1. monoclinic strontium iron niobate (Sr2FeNbO6) in P21/c, neutral Sr on the Nb site, 40-atom host supercell: DFT-PBEsol (remark: not the ground state; doubtful) largest atomic spin magnetic moment 2.874 μB
2. cubic SrPd4Ag in F-43m: HSE12s DOS within ~0.4 eV of E_F 0.482 states/eV per atom, G_H 27.65 GPa, Young's modulus E in the Hill approximation 75.72 GPa, single-crystal elastic constant C11 131.9 GPa, single-crystal elastic constant C12 78.83 GPa, single-crystal elastic constant C44 28.43 GPa
3. tetragonal CrCoPt2 in P4/mmm, Cu incorporated on the Co sublattice, 1 out of 8: DFT-PBEsol (remark: doubtful) DOS within ~0.4 eV of E_F 1.011 states/eV per atom, near-E_F spin polarization 78.58 %, M_tot per cell 10.89 μB, largest atomic spin magnetic moment 2.652 μB
4. monoclinic ZrTi2NiSi4 in Pm: AM05 DOS within ~0.4 eV of E_F 0.597 states/eV per atom
5. tetragonal BaIn2Te4 in P4/nbm, (101) facet, slab thickness = 10.9 Å: vdW-DF3-opt2 EA 4.31 eV
6. monoclinic ordered ZnS0.375Se0.25Te0.375 in Pm, Sb incorporated on the Se sublattice (site 2 of 2), 1 out of 4: mBEEF (remark: doubtful) calculated maximum bandgap in the neighbourhood of the Fermi energy 0.651 eV
7. Sc6SiSe5 in C2/m: SevenNet-l3i5 (machine-learned potential) average volume per atom 20.5 Å³/atom
8. Mg2Cd3SeTe4 in R3m, (11-20) surface, 9.0 Å film: HSE12 calculated direct gap E_g,dir 2.729 eV
9. tetragonal ordered AgFeRh4Al1.5Ga0.5 in I4/mmm: DFT (r2SCAN) (remark: doubtful: it includes the strain energy of another functional's geometry) mixing energy relative to AgFeRh4Al2 and AgFeRh4Ga2 in the P4/mmm structure 3.159 meV/atom
10. Hf2PdS6 in P-1: MS1 (remark: doubtful) conduction-band effective mass 0.39 mₑ
11. rhombohedral Ti2Al2Hf2C5 in R-3m: r2SCAN+SOC (remark: doubtful: the average over energy may be far from the value at the Fermi level itself, and can even change the other way) DOS within ~0.4 eV of E_F 0.254 states/eV per atom
12. orthorhombic ScNi2Pt2Zn in Imm2: BEEF-vdW DOS within ~0.4 eV of E_F 0.625 states/eV per atom
13. monoclinic Ca6PdAu5 in C2/m, Zr incorporated on the Ca sublattice (next to 6 Au and 2 Pd), 1 out of 18: hybrid DFT (HSE06) (remark: doubtful: it includes the strain energy of another functional's geometry) energy of substitution 0.35 eV
14. orthorhombic Ca2In8Sn in Cmmm: HSE12s DOS within ~0.4 eV of E_F 0.433 states/eV per atom
15. FeZn2 in I41/amd, (001) surface, 10.9 Å film: HSEsol (remark: doubtful) work function Φ 4.37 eV
16. hexagonal ZrPtSi in P63mc, (10-10) facet, slab thickness = 3.6 Å: HSE12s calculated band gap 0.00 eV
17. orthorhombic AgNi2GaF8 in Cmmm, (100) facet, slab thickness = 10.0 Å: HISS (remark: doubtful: it includes the strain energy of another functional's geometry) surface energy σ 0.53 J/m²
18. Sn2PtSe6 in P-31m, neutral Pt-on-Sn antisite, 27-atom cell: hybrid DFT (HSE06) calculated maximum bandgap in the neighbourhood of the Fermi energy 1.433 eV, calculated HOMO-LUMO gap 1.433 eV
19. Ta3PbS6 in P63/mcm, Sb substituting for Ta (site 1 of 2), 1 in 12: DFT-PBEsol energy of substitution 4.71 eV
20. tetragonal Y2PdAu3Al4 in P-4m2, Fe incorporated on the Pd sublattice, 1 out of 4: r2SCAN+rVV10 (remark: doubtful: it includes the strain energy of another functional's geometry) energy of substitution 1.84 eV
21. orthorhombic ScInMnSe3 in Cmcm, (110) facet, slab thickness = 3.7 Å: hybrid DFT (HSE06) (remark: not the ground state; doubtful) EA 3.57 eV
22. tetragonal Nb2Pd9Sb in P4/mmm, neutral Nb vacancy, 24-atom cell, chemical potentials of the pure elements: DFT (r2SCAN) ΔE_f 1.39 eV
23. cubic cobalt (Co) in Fm-3m, W on a lattice site, 1 out of 27: WC (remark: doubtful) M_tot per cell 37.67 μB
24. monoclinic In8N4P2SbAs in Cm: PET-OMAD-S (machine-learned potential) average volume per atom 21.2 Å³/atom